- ruthenium silicide Ru$_{2}$Si (Pnma), free-standing (001) slab, 0.62 nm thick,, 10 atomic layers, both faces Si-terminated and cut 0.24 Å above the next Ru layer: RPBE on rescaled r2SCAN geometries N(E$_{F}$) 0.714 states/(eV atom)
- amorphous mixed oxide of indium, gallium and zinc in the atomic proportions 1:2:1, Zn atom (neighbours O at 1.90, 1.96, 2.07 and 2.34 Å; nearest metal Ga at 3.04 Å; 2.32 Å from the defect) at an O vacancy (charge +1; the missing O was bonded to 1 In, 2 Ga and 1 Zn; nearest metals Ga at 1.8 Å, Zn at 2.3 Å, Ga at 2.4 Å, In at 2.5 Å and Ga at 3.6 Å): HSE06 on r2SCAN geometries (remark: not checked against measurements; a learned potential made the glass; the isotropic part lacks core polarization; this form is never the stable one in HSE06) Fermi contact term a$_{iso}$ for ⁶⁷Zn 25.8 MHz, smallest-magnitude principal value of the ⁶⁷Zn hyperfine tensor 23.3 MHz, principal ⁶⁷Zn hyperfine coupling constant of intermediate magnitude 23.7 MHz, largest-magnitude ⁶⁷Zn A-tensor principal component 30.3 MHz
- GaN(10-10), with one OH on each top Ga and one H on each top N, etch step *Ga + *OH + HF(g) → *Ga-F + H2O(g) (HF turning OH into H2O), 0.99 nm² cell: rev-vdW-DF2//r2SCAN+rVV10 (remark: not checked against measurements) binding energy of the reactant to the surface (negative if bound) -0.79 eV, energy of the separated products relative to the separated reactants -0.22 eV, energy of the separated products relative to the separated reactants for the best site found -0.22 eV, adsorbed product complex energy with respect to the isolated reactants -0.67 eV, desorption energy of the gas-phase product 0.45 eV
- gas-phase reaction CrO2(OiPr)2 → CrO2(OiPr) + OiPr: a collision-limit estimate on ωB97M(2)//PBE0-D3(BJ) (remark: not checked against measurements) upper-bound log10 k(p→∞) at 200 °C, with k in s⁻¹ -18.6, upper-bound log10 k(p→∞) at 300 °C, with k in s⁻¹ -11.6, upper-bound log10 k(p→∞) at 400 °C, with k in s⁻¹ -6.8
- a free-standing (100) film of 6 cation layers cut from polar orthorhombic (Pca21) Hf0.5Zr0.5O2, polar axis c, Hf and Zr in alternate planes, 1×2 cell, bare, doped with 2 Gd for Hf and 1 O vacancy per 51 Å² cell, dopants in the second cation layer at the face with the lower vacuum level before doping: r2SCAN+rVV10 (remark: not checked against measurements; the doped film is only metastable; the k-mesh can miss a band edge; 4f levels left out) ionisation energy (face with the higher vacuum level before doping) 7.58 eV, ionisation energy (face with the lower vacuum level before doping) 7.00 eV, electron affinity (face with the higher vacuum level before doping) 3.91 eV, electron affinity (face with the lower vacuum level before doping) 3.33 eV, calculated bandgap energy (counting any surface states) 3.67 eV
- diamond cubic Si (Fd-3m), Ga on Si's site next to interstitial F, in its lowest form at each charge: HSE06 V$_{rel}$ (q = 0) 17.0 Å³, lower bound over defect orientations of the formation energy change per unit tensile biaxial strain in the (001) plane, defect charge 0 -135 meV/%, maximum dE_f/dε over defect orientations for biaxial tensile strain in the (001) plane, charge state 0 -128 meV/%, lowest slope of formation energy vs. tensile strain among defect orientations, uniaxial stress along [110], charge 0 -105 meV/%, maximum ∂E$_{form}$/∂ε over orientations, uniaxial tension along [110] with lateral relaxation, charge state 0 -21 meV/%
- free-OH-terminated a-SiO$_{2}$ with 2.8 HF/nm² adsorbed (rearranged structure), 1.45 nm² cell: r2SCAN+rVV10 (remark: a rebuilt layer, which a real surface needn't reach; from a provisional projection; one patch of a glass that a learned potential made) ⟨ICOHP⟩ of intact Si–O back bonds before modification (lifted surface Si bearing 1 added F) -8.88 eV, ICOHP on the modified surface averaged over the intact backbonds to O neighbors of a raised surface Si bearing 1 added F -9.00 eV
- isolated Ti atom on a suspended pristine 1T-PtS$_{2}$ monolayer, where it lands, in a periodic sheet of 48 atoms: r2SCAN+rVV10 energy of the highest occupied state referenced to the atom-side vacuum level -5.49 eV, energy of the lowest unoccupied state referenced to the atom-side vacuum level -4.88 eV
- Co(iPr-dad) adsorbed on Si-terminated CoSi2(111), iPr-dad: 1,4-diisopropyl-1,4-diazabutadiene: r2SCAN+rVV10//rev-vdW-DF2 (remark: the same calculation in rev-vdW-DF2 missed its lab check) formation energy w.r.t. Co(s) + CH$_{4}$(g) + NH$_{3}$(g) + H$_{2}$(g) 6.34 eV
- gas-phase dissociative ionization e⁻ + iPr-amd → CH3CHNC(CH3)NCH(CH3)2⁺ + CH3 + 2 e⁻, parent molecule: the neutral radical of the N,N'-diisopropylacetamidinato ligand: ωB97M-V//ωB97X-D3(BJ) (remark: not checked against measurements) thermodynamic threshold (T = 0 K) 9.10 eV
- gas-phase reaction Mg(acac)2(NH3) → Mg(acac)2 + NH3, acac: acetylacetonato: PBE0-D3(BJ) (remark: not checked against measurements) BDE_298 49.7 kJ mol⁻¹, ΔrS(298 K, 1 bar) 110 J/(mol K)
- aqueous oxidation of the Si-Si bond of Si(GeH3)(SiH3)(OH)-SiH3 (a cluster model of SiGe) by peracetic acid, 3 further explicit waters, etchant at 1 mol/L, multistep oxidation: r2SCAN-D4/SMD//B3LYP-D4 (remark: this method missed its lab check) free energy of the pre-reaction complex with respect to the isolated reactants at 25 °C 20.0 kJ mol⁻¹, ΔG(separated reactants → TS1) for Si-O formation with 2 H transfers at 25 °C 66.4 kJ mol⁻¹, ΔG for forming the first intermediate, an adduct, from the separate reactants at 25 °C 59.6 kJ mol⁻¹, ΔG of TS2 vs. separated reactants (H transfer, 25 °C) 64.3 kJ mol⁻¹, Gibbs energy ΔG of the 2nd intermediate (addition complex) relative to the infinitely separated reactants at 25 °C 62.7 kJ mol⁻¹, Gibbs energy of the third transition state relative to the separated reactants (Si-O forms, Si-Si breaks, O-O breaks and 3 H transfers, 25 °C) 51.3 kJ/mol